* melt-quenched amorphous InGaZnO4 (quench rate 3 K/ps), Zn atom (bonded to 5 O; to 4 O without the defect; 3.92 Å from the defect) at an O vacancy holding one H (charge +1; as H on metal; the missing O was bonded to 1 In, 1 Ga and 1 Zn; nearest metals Zn at 1.8 Å, In at 2.0 Å, Ga at 2.5 Å, Ga at 3.3 Å and In at 3.7 Å): r²SCAN (remark: not checked against measurements; a learned potential made the glass; without the cell's charged background, about 0.2 eV higher per unit of positive charge; with the core hole its sign may differ) Zn 1s binding energy shift in the initial-state approximation, relative to the Zn mean in the pristine film -0.39 eV, defect-induced initial-state shift in the Zn 1s binding energy of the same atom -0.38 eV
* isolated slab with 6 metal-atom layers built from bulk ferroelectric Pca21 HfO2 in the (100) orientation, polar axis along c, 1×2 supercell, clean surfaces, 2 In substituting for Hf in the outermost cation layer, 1 O vacancy, both per 51 Å² supercell: r²SCAN+rVV10 (remark: not checked against measurements; the doped film is only metastable) doping energy per In atom, bixbyite In2O3 source and m-HfO2 sink 0.173 eV per In, vacuum-level step change ΔΔE_vac (doped minus undoped, dopant side minus opposite side) -0.15 eV
* Ge(100)-(2×1):OH,H with one OH and one H per dimer and the OH groups aligned along one side of the row, reaction O-H* + SiCl4 → O-SiCl3* + HCl (first ligand exchange), periodic surface cell, 1.28 nm²: transition-state theory on rev-vdW-DF2//r²SCAN+rVV10 (remark: r2SCAN+rVV10 missed its lab check on barriers) common logarithm of the rate constant in s⁻¹ for the adsorbed reactant to cross the barrier at 300 °C 9.6, common logarithm of the rate constant in s⁻¹ for the adsorbed reactant to cross the barrier at 400 °C 10.1
* antipolar Pbca phase of HfO2 with 6.25% Ti substitution on the cation sublattice, coherent with the (111) plane of the polar phase at -2% biaxial strain, in its own most stable orientation, one SQS supercell (Hf30Ti2O64): r²SCAN (remark: not checked against measurements) pseudocubic lattice parameter, shortest axis 4.955 Å, bpc (apc ≤ bpc ≤ cpc) 5.015 Å, maximum pseudocubic lattice parameter 5.184 Å
* LiTaO3 (space group R3c), LiNbO3-type structure, in tension along [10-11], other stresses relaxed: r²SCAN (remark: past the first instability in r2SCAN) E_strain at tensile strain ε = 10% 58.5 meV/atom
* SiF3-SiH3 + HF2⁻ + NH4⁺ (aqueous Si–Si cleavage, Si cluster model), with 3 extra waters treated explicitly, 1 mol L⁻¹ preassembled etchant, via an associative path other than the lowest path identified: DLPNO-CCSD(T)/CBS//B3LYP-D4 plus ωB97M-V/SMD solvation (remark: this method missed its lab check) effective activation Gibbs energy at 25 °C (maximum rise above the lowest preceding minimum, reactants included) 68.1 kJ/mol
* Te-substituted AlP (F-43m, P-site dopant fraction 6.25%, dopant concentration 1.5×10²¹ cm⁻³), neutral dopants on a regular lattice, r2SCAN cell of the dopant-free crystal, SOC off: LAK on r²SCAN geometries (remark: not checked against measurements) EF − E_CBM of the pure host at equal electron concentration with a homogeneous compensating background charge 0.479 eV
* monoclinic gallium oxide, complex of a Li-on-Ga substitution and an Al-on-Ga substitution, charge 0, spin 1, on the Ga site with 4 O at a mean 1.84 Å and the Ga site with 6 O at a mean 2.00 Å, about C1 symmetry: r²SCAN on HSE06 geometries spin population summed over all Al atoms -0.01 electrons, spin population summed over all Ga atoms -0.04 electrons, spin population summed over all Li atoms -0.01 electrons, spin population summed over all O atoms 2.06 electrons